Calculated properties

Ba₃HfTi₂O₉ [Pmm2] by DFT (PBE) => heat of formation -3.22 eV atom⁻¹
Mg₂TiHfO₆ [R3] by DFT (PBEsol) => heat of formation -3.15 eV atom⁻¹
ordered InSe₀.₇₅S₀.₂₅ [P3m1] by PET-OMAD-S+D3(BJ) (machine-learned potential) => heat of formation -0.46 eV atom⁻¹
CaSc₂ZrO₆ [R32] by DFT (PBEsol) => heat of formation -3.35 eV atom⁻¹
Hg3S2Te [P3m1] by DFT-LDA => heat of formation -0.21 eV atom⁻¹
HfZr₂TiO₈ [P2], P2 atomic arrangement with 75% mixed pairs by WC (remark: doubtful: it includes the strain energy of another functional's geometry) => heat of formation -3.41 eV atom⁻¹
Cs₂PdAs₂ [Cmcm] by DFT (PBE) => heat of formation -0.53 eV atom⁻¹
Hg₂SbBr [P3m1] by DFT (PBE) => heat of formation -0.13 eV atom⁻¹
ordered Sn₀.₆₂₅Ge₀.₃₇₅O [Cm] by r2SCAN meta-GGA (remark: doubtful: it includes the strain energy of another functional's geometry) => heat of formation -1.22 eV atom⁻¹
InSc₃Al₂N₆ [P3m1] by BLYP (remark: doubtful: it includes the strain energy of another functional's geometry) => heat of formation -1.29 eV atom⁻¹
TiO2 [P3221] by r2SCAN meta-GGA (remark: doubtful: it includes the strain energy of another functional's geometry) => heat of formation -3.19 eV atom⁻¹; vs observed: TiO2 (phase not stated): formation enthalpy = -944.7 kJ/mol, or -3.264 eV/atom (298 K)
PbZn3S4 [R3m] by DFT (PBE) => heat of formation -0.64 eV atom⁻¹
ScInSi2O7 [C2/m] by DFT (PBEsol) => heat of formation -2.81 eV atom⁻¹
WMoS4 [P-6m2] by PBE+D3(BJ) => heat of formation -0.99 eV atom⁻¹
TiMoN₂ [P3̄m1], P3̄m1 atomic arrangement with 62% mixed pairs by MACE-MPA-0 (machine-learned potential) => heat of formation -0.96 eV atom⁻¹
Ti2PtNiSi2 [P21/m] by revPBE (remark: doubtful: it includes the strain energy of another functional's geometry) => heat of formation -0.87 eV atom⁻¹
CsRbSiBrI₅ [Imm2] by DFT (PBEsol) => heat of formation -1.08 eV atom⁻¹
HgSiO₃ [C2/m] by DFT (PBEsol) => heat of formation -1.68 eV atom⁻¹
h-scandium(III) nitride, initial symmetry P63/mmc by DFT (PBEsol) => heat of formation -1.94 eV atom⁻¹; vs observed: ScN (Fm-3m): formation enthalpy = -75 kcal/mol (298 K)
K₂CuFeH₆ [P4/mmm] by DFT (PBEsol) (remark: doubtful: it includes the strain energy of another functional's geometry) => heat of formation 0.00 eV atom⁻¹
Pb₂HgSeTe₂ [P3̄m1] by DFT (PBEsol) (remark: doubtful: it includes the strain energy of another functional's geometry) => heat of formation -0.27 eV atom⁻¹
PbHgTe₂ [R3m] by SevenNet-0+D3(BJ) (machine-learned potential) (remark: doubtful: it relaxed to a cell whose proportions differ from the given one's by over 8%) => heat of formation -0.07 eV atom⁻¹
CdSn₂ZnO₄ [P4mm] by rev-vdW-DF2 => heat of formation -1.14 eV atom⁻¹
TiMo₂SiC₄ [P3m1], P3m1 atomic arrangement with 10% mixed pairs by SevenNet-l3i5 (machine-learned potential) => heat of formation 0.15 eV atom⁻¹
InCuO [Pma2] by DFT-LDA (remark: doubtful: it includes the strain energy of another functional's geometry) => heat of formation -0.52 eV atom⁻¹
Ta₄Co₇Cu [C2/m] by DFT (PBEsol) => heat of formation -0.20 eV atom⁻¹
cinnabar-type mercury(II) telluride [P3₁21] by DFT (PBEsol) => heat of formation -0.06 eV atom⁻¹; vs observed: HgTe (F-43m): formation enthalpy = -7.6 kcal/mol (298 K)
IrNi3Si4 [Pm] by DFT (PBE) => heat of formation -0.54 eV atom⁻¹
hexagonal niobium diboride by r2SCAN meta-GGA => heat of formation -0.76 eV atom⁻¹; vs observed: formation enthalpy = -246.9 kJ/mol (hexagonal)
ordered Hf₀.₅Ti₀.₅F₄ [P2] by DFT-LDA (remark: doubtful: it includes the strain energy of another functional's geometry) => heat of formation -3.64 eV atom⁻¹
Li₄YSbO₆ [C2] by LAK (remark: doubtful: it includes the strain energy of another functional's geometry) => heat of formation -2.48 eV atom⁻¹
MoRu₂IrO₈ [Cmm2] by revTPSS (remark: doubtful: it includes the strain energy of another functional's geometry) => heat of formation -1.09 eV atom⁻¹